Simulation summary

Rb2O6IBr in R3m, N atom occupying an O lattice site (NO) (next to 1 I), with 16.7% nitrogen
functional: HSEsol
calculated energy separation between the highest filled and lowest empty states: 2.053 eV
total spin magnetic moment of the cell: 1 μB
largest on-site spin moment: 0.583 μB

Bi2Sb2SeTe5 in P1, neutral Te-on-Sb antisite defect (TeSb) (next to 1 Se and 5 Te), periodic cell with 30 atoms
functional: rev-vdW-DF2
calculated energy separation between the highest filled and lowest empty states: 0.000 eV

dolomite-type BaB2TiO6, neutral O-site vacancy (VO), periodic cell with 30 atoms
functional: DFT-PBEsol
calculated energy separation between the highest filled and lowest empty states: 1.107 eV

rock salt lead selenide in Fm-3m, neutral Se-on-Pb antisite defect (SePb), periodic cell with 32 atoms
functional: DFT-r2SCAN
calculated energy separation between the highest filled and lowest empty states: 0.000 eV
calculated largest eigenvalue gap in the neighborhood of the Fermi level: 0.343 eV
measured: undoped PbSe (Fm-3m): band gap = 0.28 eV (300 K)